Simulation summary

Q: What does PBEsol on HSE06 geometries give for C on Si's site next to Cl on C's site in 4H-SiC [P63mc] (4H polytype, charge 0, spin 1/2, on the hexagonal site of C and the quasi-cubic site of Si, about Cs symmetry, nucleus: Si with 4 C at 1.88 to 1.91 Å and 1 Si at 2.65 Å, 2.65 Å from the atom with the most spin, mean of 2 alike)?
A: The Voronoi spin population of the atom is 0.052 electrons.

Task: estimate the HSE06 hybrid DFT result for Si on As's site next to a vacancy of As in zinc-blende GaAs [F-43m] (charge +1, spin 1/2, about Cs symmetry, nucleus: Ga with 1 Si at 2.35 Å and 2 As at 2.42 Å, 4.32 Å from the atom with the most spin) (remark: this charge is never the stable one).
Answer: Voronoi spin population of the atom 0.077 electrons, integrated s spin density inside the atomic PAW sphere 0.002 electrons, l = 1 component of the spin population in the atom's PAW sphere 0.026 electrons and d-orbital spin population in the atom's PAW sphere 0.001 electrons

Q: What does DD-PBE0 on HSE06 geometries give for a Si–Mg defect pair (SiHf–MgHf) in HfO2 (hafnium oxide) [Pca21] (charge -1, spin 1/2, about C1 symmetry, nucleus: Si with 6 O at 1.75 to 1.89 Å, part of the defect, 1.75 Å from the atom with the most spin) (remark: this charge is never the stable one; the electron may be partly the host's own)?
A: The Voronoi spin population of the atom is -0.013 electrons.

Q: What does r2SCAN on HSE06 geometries give for a Mn–Ge defect pair (MnGa–GeGa) in α-gallium nitride (charge +1, spin 2, about C1 symmetry, nucleus: Mn with 4 N at 1.92 to 2.08 Å, part of the defect and with the most spin)?
A: The Voronoi spin population of the atom is 3.727 electrons.

Task: estimate the DD-PBE0 on HSE06 geometries result for a vacancy–Nb defect pair (VO–NbZr) in monoclinic zirconia (charge -1, spin 1, on the O site with 4 Zr at a mean 2.21 Å, about C1 symmetry, nucleus: Zr with 6 O at 2.08 to 2.20 Å, 3.31 Å from the atom with the most spin).
Answer: Voronoi spin population of the atom 0.048 electrons

Q: What does HSE06 hybrid DFT give for a Sn-on-P substitution (SnP) in zinc blende gallium phosphide [F-43m] (charge +1, spin 1, about C3v symmetry, nucleus: P with 4 Ga at 2.34 to 2.38 Å, 3.88 Å from the atom with the most spin, mean of 6 alike) (remark: the ground state is unsure)?
A: The Voronoi spin population of the atom is 0.070 electrons, the integrated s spin density inside the atomic PAW sphere is 0.003 electrons, the l = 1 component of the spin population in the atom's PAW sphere is 0.041 electrons and the d-orbital spin population in the atom's PAW sphere is 0.002 electrons.

Q: What does r2SCAN on HSE06 geometries give for Mn on Hf's site in HfZrO4 [Pc] (polar orthorhombic phase, Hf and Zr in alternate (001) planes, charge -1, spin 2, about C1 symmetry, nucleus: Hf with 7 O at 2.04 to 2.28 Å, 3.69 Å from the atom with the most spin, mean of 2 alike)?
A: The Voronoi spin population of the atom is 0.003 electrons.

Task: estimate the PBEsol on HSE06 geometries result for a Ni-on-La substitution (NiLa) in A-lanthanum oxide (charge -2, spin 1/2, about C1 symmetry, nucleus: La with 7 O at 2.37 to 2.74 Å and 1 Ni at 3.00 Å, 3.0 Å from the atom with the most spin).
Answer: Voronoi spin population of the atom -0.008 electrons

Q: What does DD-PBE0 on HSE06 geometries give for Cd on Si's site in zinc-blende SiGe [F-43m] (an ordered alloy, charge -1, spin 1/2, about Cs symmetry, nucleus: Ge with 4 Si at 2.40 to 2.41 Å, 3.79 Å from the atom with the most spin, mean of 2 alike) (remark: sensitive to the k-mesh)?
A: The Voronoi spin population of the atom is 0.031 electrons.

Q: What does DD-PBE0 on HSE06 geometries give for Au on Si's site next to Ge on Si's site in diamond cubic Si [Fd-3m] (charge 0, spin 3/2, about C3v symmetry, nucleus: Si with 3 Si at 2.35 Å and 1 Ge at 2.38 Å, 3.96 Å from the atom with the most spin, mean of 3 alike) (remark: the ground state is unsure)?
A: The Voronoi spin population of the atom is 0.045 electrons.

Q: What does HSE06 hybrid DFT give for a S–As defect pair (SO–AsSi) in alpha-quartz silica [P3221] (charge 0, spin 1/2, about C1 symmetry, nucleus: Si with 4 O at 1.61 to 1.62 Å, 3.96 Å from the atom with the most spin)?
A: The Voronoi spin population of the atom is 0.003 electrons, the integrated s spin density inside the atomic PAW sphere is 0.001 electrons and the l = 1 component of the spin population in the atom's PAW sphere is 0.002 electrons.

Q: What does HSE06 hybrid DFT give for an Al-on-Si substitution (AlSi) in ZrSiO4 (zirconium silicate) [I41/amd] (charge 0, spin 1/2, about Cs symmetry, nucleus: Al with 4 O at 1.70 to 1.82 Å, part of the defect, 1.82 Å from the atom with the most spin) (remark: a lower, rearranged state exists)?
A: The Voronoi spin population of the atom is -0.005 electrons, the integrated s spin density inside the atomic PAW sphere is -0.003 electrons and the l = 1 component of the spin population in the atom's PAW sphere is -0.006 electrons.